{"compound": "BaAl4", "space_group": "I4/mmm, no. 139", "system": "+1.5% [001] uniaxial strain, lateral dimensions fixed", "method": "r2SCAN", "density of states N(E) averaged over approximately E_F ± 0.2 eV [states/eV per atom]": 0.247, "E(ε) − E(0) [meV/atom]": 1.792, "uniaxial stress (tension positive) [GPa]": 1.674}
{"compound": "ordered KTa0.5Nb0.5O3", "space_group": "Fm-3m, no. 225", "method": "r2SCAN", "remark": "doubtful", "m_h* (harmonic average over directions) [m_e]": 1.468}
{"compound": "dolomite CaMgC2O6", "space_group": "R-3, no. 148", "system": "-1.2% biaxial strain parallel to (0001)", "method": "r²SCAN+rVV10", "E(ε) − E(0) [meV/atom]": 2.241, "mean in-plane stress σ_∥ (positive = tensile) [GPa]": -2.678}
{"compound": "VSi", "space_group": "Cmmm", "method": "r2SCAN", "calculated density [g/cm³]": 5.155, "mean nearest-neighbor separation [angstrom]": 2.471, "lattice parameter along the a axis [angstrom]": 3.267, "b-axis lattice constant [angstrom]": 4.203, "c-axis length [angstrom]": 3.709, "average nearest-neighbor distance at the 4-coordinate V site [angstrom]": 2.471}
{"compound": "Ni2AuAlSb2", "space_group": "R3m, no. 160", "method": "PBEsol", "calculated energy band gap [eV]": 0.00}
{"compound": "Au2AgIn2", "space_group": "P3m1", "system": "at 6 GPa", "method": "PBE+D3(BJ)", "density of states N(E) averaged over approximately E_F ± 0.2 eV [states/eV per atom]": 0.347}
{"compound": "zincblende Si0.5Ge0.5", "system": "at 4 GPa", "method": "GFN1-xTB (tight binding)", "calculated direct band gap [eV]": 1.839}
{"compound": "Ge5Si", "space_group": "Imm2", "method": "GFN1-xTB (tight binding)", "lowest Γ-point phonon frequency excluding acoustic modes (imaginary reported as negative) [cm-1]": 65.81}
{"compound": "WO3", "space_group": "Pm-3m, no. 221", "system": "+1.5% (110) biaxial strain, out-of-plane dimension fixed", "method": "rVV10", "lowest Γ-point phonon frequency excluding acoustic modes (imaginary reported as negative) [cm-1]": -319.6}
{"compound": "In2GaAlS5O", "space_group": "Cm", "system": "-3.6% uniaxial strain along [010]", "method": "optB88-vdW", "m_e* [m_e]": 0.19}
{"compound": "Ba2SbVO6", "space_group": "P4/mmm, no. 123", "method": "PET-OMat-S (machine-learned potential)", "Voigt–Reuss–Hill shear modulus [GPa]": 91.01, "VRH-averaged elastic modulus E [GPa]": 222.9, "second-order elastic constant C11 [GPa]": 276.2, "second-order elastic constant C12 [GPa]": 80.15, "second-order elastic constant C13 [GPa]": 73.02, "second-order elastic constant C33 [GPa]": 217.2}
{"compound": "Ge2Bi2Te5", "space_group": "Cm, no. 8", "method": "GLLB-SC", "m_h* (harmonic average over directions) [m_e]": 0.279}